Simulation summary

nickel solute at the Σ9 (221)[1-10] coincidence-site-lattice symmetric tilt boundary in bcc molybdenum, on the Mo site under the strongest compression, 1 solute/0.89 nm² / r²SCAN (remark: this method missed its lab check) / segregation energy from a substitutional site in bulk Mo (negative if bound): -2.02 eV